## Bi1 Y1 Zr1 [P4/nmm], (100) surface plane, slab thickness = 6.5 Å
N12 results
density of states within about 0.2 eV of the Fermi level: 1.234 states/eV per atom

## As3 B1 Ga4 Sb2 [R3m], neutral antisite boron on the gallium sublattice (BGa) (site 1 of 4), supercell size: 40 atoms, reference: pure elements
BEEF-vdW results
remark: doubtful: it includes the strain energy of another functional's geometry
formation energy: 1.4 eV

## Ag4 Au1 Ga1 [Amm2], tin on the gallium site (SnGa), 1 of 6 replaced
BEEF-vdW results
remark: doubtful: it includes the strain energy of another functional's geometry
substitution energy: 0.1 eV

## Ga2 Y1 Zn4 [Cmmm]
LDA results
calculated band gap: 0.0 eV

## Ga3 Pu1 [P6_3/mmc], lead on the gallium site (PbGa), 1 of 18 replaced
PBEsol results
remark: not the ground state
density of states within about 0.4 eV of the Fermi level: 1.775 states/eV per atom
spin polarisation near the Fermi level: 76.78 %
net spin moment of the cell: 32.13 μB

## Fe1 O6 Pd2 [P-31m], 2D slab, 3 ML
r²SCAN+rVV10 results
work function: 7.2 eV

## Cd2SnGePSb3 [P1]
r²SCAN results
mean distance from Ge to its 4 nearest neighbours: 2.587 Å

## C1 S2 V2 [R-3m], arsenic on the sulfur site (As_S), 1 of 14 replaced
r²SCAN+D3(BJ) results
density of states within about 0.4 eV of the Fermi level: 0.352 states/eV per atom

## Cd3 Hg1 S7 Zn3 [R3m], neutral vacancy on the sulfur sublattice (VS) (site 3 of 7), 42-atom host supercell
HSE06 results
calculated widest gap near the Fermi level: 1.555 eV
calculated gap between filled and empty levels: 1.555 eV

## Ba1 Cr1 Cu1 Te3 [P2_1/m]
SevenNet-0 (machine-learned potential) results
formation energy: -0.7 eV/atom

## Ti4Si2CN [P-3m1], Ga substituting for Si, 1 in 8
PBEsol results
density of states within about 0.4 eV of the Fermi level: 0.407 states/eV per atom

## Cu1 Ni3 [P4/mmm]
r²SCAN+SOC results
magnetic moment: 0.5 μB/atom

## TaW3S3Se5 [Pm]
r²SCAN-L results
density of states within about 0.4 eV of the Fermi level: 0.297 states/eV per atom

## Ga2 Ni4 Sr1 Y2 [C2/m]
r²SCAN results
shortest distance between two atoms: 2.385 Å

## Ti4AuZnC2 [P-6m2]
PBEsol results
bulk modulus: 151 GPa

## Pb7 S8 Sn1 [P4/mmm], neutral antisite sulfur on the lead sublattice (SPb) (site 4 of 4), 32-atom host supercell
r²SCAN results
remark: doubtful: the cell's symmetry or starting geometry may have kept it from a lower structure
mean outward shift of the defect site's first shell of neighbours: 0.071 Å
largest shift of a host atom: 0.089 Å

## CaPd2Ag4 [I4/mmm], neutral Ag-on-Pd antisite, 28-atom cell, from the pure elements
HSE06 results
remark: doubtful: it includes the strain energy of another functional's geometry
formation energy: 0.4 eV

## ilmenite-type ZnGeO3 [R-3]
HSE06 results
calculated widest gap near the Fermi level: 4.445 eV
calculated gap between filled and empty levels: 4.445 eV

## Ca2 Ge1 Ni2, film, in (100) orientation,, around 9 Å in thickness, indices relative to the ordered structure's axes
PBEsol results
lattice constant a: 5.478 Å
lattice constant b: 7.586 Å
mean distance to the nearest neighbour: 2.511 Å
height between the outermost atoms: 7.521 Å

## At8 Cd3 Sn1 [Pm]
r²SCAN+rVV10 results
electron effective mass: 0.24 m_e

## O6 Si2 V1 [C2/c], (001) surface plane, slab thickness = 5.0 Å
HSE06 results
largest spin moment on one atom: 0.823 μB

## Au1 Ba1 O2 [R-3m], (11-20) surface plane, slab thickness = 6.3 Å
BEEF-vdW results
density of states within about 0.2 eV of the Fermi level: 1.742 states/eV per atom

## Cu3 Si1 [Pm-3m]
OFR2 results
remark: doubtful: it includes the strain energy of another functional's geometry
formation energy: 0.0 eV/atom
experimental value: Cu3 Si1 (phase not stated): formation enthalpy -13.6 kJ/mol, or -0.0352 eV/atom

## Ni4 Pd1 V1 [F-43m]
vdW-DF3-opt2 results
calculated band gap: 0.0 eV